Task: estimate the DFT (r2SCAN) result for BaCaZn10 intermetallic (Pmmm, #47).
Answer: mean Bader charge (Ba) 1.11 e, mean Bader charge (Ca) 1.37 e and mean Bader charge (Zn) -0.25 e

Task: estimate the r²SCAN+rVV10 result for K2Na3TlI6 (C2/m).
Answer: mean Bader charge (K) 0.82 e, mean Bader charge (Na) 0.87 e, mean Bader charge (Tl) 0.58 e and mean Bader charge (I) -0.81 e

Task: estimate the DFT (r2SCAN) result for FrH2AsO4 (Fdd2, #43).
Answer: mean Bader charge (Fr) 0.93 e, mean Bader charge (H) 0.66 e, mean Bader charge (As) 2.81 e and mean Bader charge (O) -1.26 e

Task: estimate the DFT (r2SCAN) result for Ca6Pt2Au intermetallic (Immm, #71).
Answer: mean Bader charge (Ca) 1.27 e, mean Bader charge (Pt) -2.63 e and mean Bader charge (Au) -2.37 e

Q: What does DFT (r2SCAN) give for Fe4CoPt3 intermetallic (I4/mmm, #139)?
A: The mean Bader charge (Fe) is 0.68 e, the mean Bader charge (Co) is 0.06 e and the mean Bader charge (Pt) is -0.92 e.

Q: What does r²SCAN+rVV10 give for Pr5C2Br8 (P-1, #2)?
A: The mean Bader charge (Pr) is 1.75 e, the mean Bader charge (C) is -1.42 e and the mean Bader charge (Br) is -0.74 e.

Task: estimate the r²SCAN+rVV10 result for the rubidium protactinium sulfide Rb2PaS3 (C2/m, #12).
Answer: mean Bader charge (Rb) 0.80 e, mean Bader charge (Pa) 2.25 e and mean Bader charge (S) -1.28 e

Q: What does r²SCAN+U give for K2TlPuCl6 (P21/c)?
A: The mean Bader charge (K) is 0.88 e, the mean Bader charge (Tl) is 0.76 e, the mean Bader charge (Pu) is 2.06 e and the mean Bader charge (Cl) is -0.76 e.

Task: estimate the DFT (r2SCAN) result for HfMnZn11 intermetallic (C2/m, #12).
Answer: mean Bader charge (Hf) 1.47 e, mean Bader charge (Mn) 0.28 e and mean Bader charge (Zn) -0.16 e

Q: What does DFT (r2SCAN) give for the titanium manganese platinum antimonide Ti2MnPtSb2 (R3m, #160)?
A: The mean Bader charge (Ti) is 1.32 e, the mean Bader charge (Mn) is -0.34 e, the mean Bader charge (Pt) is -1.57 e and the mean Bader charge (Sb) is -0.36 e.

Task: estimate the DFT (r2SCAN) result for the rubidium lithium palladium fluoride RbLiPdF6 (P312, #149).
Answer: mean Bader charge (Rb) 0.94 e, mean Bader charge (Li) 0.92 e, mean Bader charge (Pd) 1.89 e and mean Bader charge (F) -0.63 e

Task: estimate the DFT (r2SCAN) result for FeAuAl2 intermetallic (P4/mmm, #123).
Answer: mean Bader charge (Fe) -0.76 e, mean Bader charge (Au) -2.41 e and mean Bader charge (Al) 1.58 e

Task: estimate the DFT (r2SCAN) result for the zirconium nickel antimonide Zr2NiSb2 (P63/mmc, #194).
Answer: mean Bader charge (Zr) 1.48 e, mean Bader charge (Ni) -0.62 e and mean Bader charge (Sb) -1.17 e

Q: What does DFT (r2SCAN) give for SrRh2Sn4 (Pnma)?
A: The mean Bader charge (Sr) is 1.30 e, the mean Bader charge (Rh) is -1.02 e and the mean Bader charge (Sn) is 0.19 e.

Task: estimate the r²SCAN+U result for BaCoSbO5 (C2/c).
Answer: mean Bader charge (Ba) 1.63 e, mean Bader charge (Co) 1.65 e, mean Bader charge (Sb) 3.08 e and mean Bader charge (O) -1.27 e

Task: estimate the DFT (r2SCAN) result for MnCo2As (Fm-3m).
Answer: mean Bader charge (Mn) 0.64 e, mean Bader charge (Co) -0.08 e and mean Bader charge (As) -0.47 e

Q: What does DFT (r2SCAN) give for SrAgSn2 intermetallic (Cmcm, #63)?
A: The mean Bader charge (Sr) is 1.42 e, the mean Bader charge (Ag) is -0.59 e and the mean Bader charge (Sn) is -0.41 e.

Q: What does DFT (r2SCAN) give for uranium tetraboride (UB4) (P4/mbm, #127)?
A: The mean Bader charge (U) is 1.69 e and the mean Bader charge (B) is -0.42 e.

Q: What does DFT (r2SCAN) give for the zirconium titanium silver nitride ZrTi2AgN (P4/mmm, #123)?
A: The mean Bader charge (Zr) is 1.53 e, the mean Bader charge (Ti) is 1.23 e, the mean Bader charge (Ag) is -1.90 e and the mean Bader charge (N) is -2.08 e.

Q: What does DFT (r2SCAN) give for Hf3Se (Cmcm)?
A: The mean Bader charge (Hf) is 0.54 e and the mean Bader charge (Se) is -1.62 e.

Task: estimate the DFT (r2SCAN) result for CaScBO4 (P21/m, #11).
Answer: mean Bader charge (Ca) 1.62 e, mean Bader charge (Sc) 2.08 e, mean Bader charge (B) 2.41 e and mean Bader charge (O) -1.53 e

Task: estimate the DFT (r2SCAN) result for AgAu14Al (P4/mmm).
Answer: mean Bader charge (Ag) 0.30 e, mean Bader charge (Au) -0.14 e and mean Bader charge (Al) 1.71 e

Q: What does DFT (r2SCAN) give for Ti4AlCO2 (P63/mmc, #194)?
A: The mean Bader charge (Ti) is 1.44 e, the mean Bader charge (Al) is -0.83 e, the mean Bader charge (C) is -2.00 e and the mean Bader charge (O) is -1.46 e.

Task: estimate the DFT (r2SCAN) result for In4AsS3 (I4/mmm, #139).
Answer: mean Bader charge (In) 0.99 e, mean Bader charge (As) -0.83 e and mean Bader charge (S) -1.05 e

Task: estimate the r²SCAN+rVV10 result for the potassium sodium indium phosphide K2NaInP2 (Ibam, #72).
Answer: mean Bader charge (K) 0.76 e, mean Bader charge (Na) 0.79 e, mean Bader charge (In) 0.76 e and mean Bader charge (P) -1.54 e

Q: What does DFT (r2SCAN) give for CaY2Ga9 intermetallic (P4/mmm, #123)?
A: The mean Bader charge (Ca) is 1.24 e, the mean Bader charge (Y) is 1.49 e and the mean Bader charge (Ga) is -0.47 e.

Q: What does DFT (r2SCAN) give for LaNi2GeP (I4mm, #107)?
A: The mean Bader charge (La) is 1.53 e, the mean Bader charge (Ni) is -0.15 e, the mean Bader charge (Ge) is -0.37 e and the mean Bader charge (P) is -0.87 e.

Task: estimate the r²SCAN+rVV10 result for the potassium thallium neptunium selenide K4TlNp3Se8 (R-3m, #166).
Answer: mean Bader charge (K) 0.80 e, mean Bader charge (Tl) 0.59 e, mean Bader charge (Np) 1.85 e and mean Bader charge (Se) -1.17 e

Q: What does DFT (r2SCAN) give for YPd2Ga4 (Pnma)?
A: The mean Bader charge (Y) is 1.66 e, the mean Bader charge (Pd) is -1.06 e and the mean Bader charge (Ga) is 0.12 e.

Task: estimate the DFT (r2SCAN) result for PtSnSe (Pca21).
Answer: mean Bader charge (Pt) -0.59 e, mean Bader charge (Sn) 1.00 e and mean Bader charge (Se) -0.41 e

Q: What does r²SCAN+U give for Li2Ni(CO3)2 (P21/c, #14)?
A: The mean Bader charge (Li) is 0.92 e, the mean Bader charge (Ni) is 1.35 e, the mean Bader charge (C) is 2.36 e and the mean Bader charge (O) is -1.32 e.

Task: estimate the DFT (r2SCAN) result for Ti2Ni2AlSb (I-42d).
Answer: mean Bader charge (Ti) 1.38 e, mean Bader charge (Ni) -1.89 e, mean Bader charge (Al) 1.48 e and mean Bader charge (Sb) -0.47 e